According to r2SCAN+SOC, CsCl-type CsBr has an effective mass of electrons of 0.32 m_e.